Calculated properties

Q: What does OFR2 give for an Y dopant on a Zr site in zirconium nickel copper silicide (ZrNiCuSi₂) (I-4m2) (substituted fraction x = 1/5) (remark: doubtful: it includes the strain energy of another functional's geometry)?
A: The substitution energy is -0.2 eV.

Q: What does HSE06 give for P substituting for Te (site 1 of 5) in Cd4Zn2STe5 (Cm) (1 in 15) (remark: doubtful: it includes the strain energy of another functional's geometry)?
A: The substitution energy is 2.0 eV.

Q: What does r²SCAN give for a Sr dopant on a La site in La-Sc-Ga compound LaScGa₂ (P4/mmm) (substituted fraction x = 1/8)?
A: The substitution energy is 0.6 eV.

Q: What does HSE06 give for a Mg dopant on a Ti site (10-fold site) in Ti-Cu compound Ti₃Cu₄ (I4/mmm) (substituted fraction x = 1/15) (remark: doubtful: it includes the strain energy of another functional's geometry)?
A: The substitution energy is 0.4 eV.

Task: estimate the PET-OMat-S (machine-learned potential) result for a Pb dopant on a Sn site in manganese tin germanide (Mn₃SnGe₂) (P6/mmm) (substituted fraction x = 1/6).
Answer: substitution energy 0.7 eV

Q: What does r2SCAN+D3(BJ)-ATM+SOC give for W substituting for Ta in Zr3Ta2C5 (C2/m) (1 in 6) (remark: doubtful: it includes the strain energy of another functional's geometry)?
A: The substitution energy is 1.9 eV.

Task: estimate the MS-B86bl result for a P dopant on a C site in NaCN₄H₃O (Pmma) (substituted fraction x = 1/4) (remark: doubtful: it includes the strain energy of another functional's geometry).
Answer: substitution energy 2.0 eV

Q: What does GGA-PBEsol give for an In dopant on a Sn site (site 4 of 5) in Au-Cu-Sn compound AuCu₆Sn₅ (Pm) (substituted fraction x = 1/10)?
A: The substitution energy is 0.2 eV.

Q: What does HSE06 give for a Fe dopant on an Al site (site 3 of 3) in In₃Al₃P₅Sb (Pm) (substituted fraction x = 1/6) (remark: doubtful: it includes the strain energy of another functional's geometry)?
A: The substitution energy is 1.6 eV.

Task: estimate the HSE06 result for an As dopant on a N site (6-fold site) in yttrium tantalum nitride (Y₄TaN₅) (I4) (substituted fraction x = 1/20).
Answer: substitution energy 3.1 eV

Task: estimate the GGA-PBEsol result for Bi substituting for Te (site 3 of 5) in TlGe3SbTe5 (Cm) (1 in 15).
Answer: substitution energy 0.9 eV

Task: estimate the HSE06 result for a Pb dopant on a Ge site in GeF₂ (P2₁2₁2₁) (substituted fraction x = 1/8) (remark: doubtful: it includes the strain energy of another functional's geometry).
Answer: substitution energy -1.1 eV

Q: What does optB88-vdW give for a Te dopant on a Ti site in ramsdellite-type TiO₂ (substituted fraction x = 1/16) (remark: doubtful: it includes the strain energy of another functional's geometry)?
A: The substitution energy is 7.3 eV.

Q: What does r²SCAN give for an In dopant on a Ge site in Ti₄GeN₂ (Cmcm) (substituted fraction x = 1/6)?
A: The substitution energy is 1.8 eV.

Q: What does HSE06 give for a S dopant on a N site (site 1 of 2) in scandium hafnium nitride (ScHf₅N₆) (C2/m) (substituted fraction x = 1/18)?
A: The substitution energy is 2.8 eV.

Q: What does HSE06 give for B substituting for C in Cr23C6 (Fm-3m) (1 in 6) (remark: doubtful: it includes the strain energy of another functional's geometry)?
A: The substitution energy is -0.3 eV.